According to HSE06+SOC, the GaAs/MgS<sub>1−x</sub>Se<sub>x</sub> (x = 0.1875) heterojunction, pseudomorphic on GaAs(110) (remark: this method failed a lab check: barrier for electrons) has a conduction band offset ΔE<sub>c</sub> (positive if lower in GaAs) of 0.480 eV. At the a dielectric-dependent hybrid+SOC level, the La<sub>0.5</sub>Bi<sub>0.5</sub>Al<sub>0.25</sub>Sc<sub>0.75</sub>O<sub>3</sub>/NaSbO<sub>3</sub> heterojunction, pseudomorphic on SrTiO<sub>3</sub>(001) (remark: this method failed a lab check: barrier for electrons) shows a conduction band offset ΔE<sub>c</sub> (positive if lower in La<sub>0.5</sub>Bi<sub>0.5</sub>Al<sub>0.25</sub>Sc<sub>0.75</sub>O<sub>3</sub>) of -1.89 eV. At the HSE06+SOC level, the In<sub>0.3125</sub>Ga<sub>0.6875</sub>As<sub>0.75</sub>Sb<sub>0.25</sub>/Al<sub>0.625</sub>Ga<sub>0.375</sub>As<sub>0.4375</sub>Sb<sub>0.5625</sub> heterojunction, pseudomorphic on InP(001) shows a conduction band offset ΔE<sub>c</sub> (positive if lower in In<sub>0.3125</sub>Ga<sub>0.6875</sub>As<sub>0.75</sub>Sb<sub>0.25</sub>) of 0.911 eV, a valence band offset ΔE<sub>v</sub> (positive if lower in Al<sub>0.625</sub>Ga<sub>0.375</sub>As<sub>0.4375</sub>Sb<sub>0.5625</sub>) of 0.0809 eV, a calculated band gap E<sub>g</sub> of In<sub>0.3125</sub>Ga<sub>0.6875</sub>As<sub>0.75</sub>Sb<sub>0.25</sub> of 0.495 eV and a calculated band gap E<sub>g</sub> of Al<sub>0.625</sub>Ga<sub>0.375</sub>As<sub>0.4375</sub>Sb<sub>0.5625</sub> of 1.49 eV. According to HSE06+SOC, the Si<sub>1−x</sub>Ge<sub>x</sub> (x = 0.21875)/Ge heterojunction, pseudomorphic on Si<sub>0.78125</sub>Ge<sub>0.21875</sub>(001) has a conduction band offset ΔE<sub>c</sub> (positive if lower in Si<sub>0.78125</sub>Ge<sub>0.21875</sub>) of 0.353 eV, a valence band offset ΔE<sub>v</sub> (positive if lower in Ge) of -0.820 eV, a calculated band gap E<sub>g</sub> of Si<sub>0.78125</sub>Ge<sub>0.21875</sub> of 1.04 eV and a calculated band gap E<sub>g</sub> of Ge of 0.570 eV. According to HSE06+SOC, the In<sub>x</sub>Ga<sub>1−x</sub>As (x = 0.9375)/Al<sub>x</sub>Ga<sub>1−x</sub>Sb (x = 0.75) heterojunction, pseudomorphic on In<sub>0.875</sub>Al<sub>0.125</sub>As(001) has a conduction band offset ΔE<sub>c</sub> (positive if lower in In<sub>0.9375</sub>Ga<sub>0.0625</sub>As) of 1.28 eV, a valence band offset ΔE<sub>v</sub> (positive if lower in Al<sub>0.75</sub>Ga<sub>0.25</sub>Sb) of -0.374 eV, a calculated band gap E<sub>g</sub> of In<sub>0.9375</sub>Ga<sub>0.0625</sub>As of 0.322 eV and a calculated band gap E<sub>g</sub> of Al<sub>0.75</sub>Ga<sub>0.25</sub>Sb of 1.23 eV. At the HSE06+SOC level, In0.5625Ga0.4375As/AlAs on In0.9375Al0.0625P(001) shows a conduction band offset ΔE<sub>c</sub> (positive if lower in In<sub>0.5625</sub>Ga<sub>0.4375</sub>As) of 0.610 eV, a valence band offset ΔE<sub>v</sub> (positive if lower in AlAs) of 0.459 eV, a calculated band gap E<sub>g</sub> of In<sub>0.5625</sub>Ga<sub>0.4375</sub>As of 0.611 eV and a calculated band gap E<sub>g</sub> of AlAs of 1.68 eV. According to HSE06+SOC, the GaAs<sub>1−x</sub>Sb<sub>x</sub> (x = 0.6875)/AlAs heterojunction, pseudomorphic on In<sub>0.6875</sub>Al<sub>0.3125</sub>P(001) has a conduction band offset ΔE<sub>c</sub> (positive if lower in GaAs<sub>0.3125</sub>Sb<sub>0.6875</sub>) of -0.162 eV, a valence band offset ΔE<sub>v</sub> (positive if lower in AlAs) of 1.32 eV, a calculated band gap E<sub>g</sub> of GaAs<sub>0.3125</sub>Sb<sub>0.6875</sub> of 0.698 eV and a calculated band gap E<sub>g</sub> of AlAs of 1.85 eV. At the a dielectric-dependent hybrid+SOC level, the PbTiO<sub>3</sub>/SrSnO<sub>3</sub> heterojunction, pseudomorphic on AgNbO<sub>3</sub>(001) (remark: this method failed a lab check: barrier for electrons) shows a conduction band offset ΔE<sub>c</sub> (positive if lower in PbTiO<sub>3</sub>) of 0.370 eV.